Calculated properties

Task: estimate the DFT (PBEsol) result for Pt2CuZn5 (I4/mmm).
Answer: resistivity at 300 K 9.7 μΩ cm

Q: What does PBEsol+D3 give for LiAuH2 (R-3m) (remark: without LO-TO splitting)?
A: The highest zone-center phonon frequency is 2033 cm⁻¹.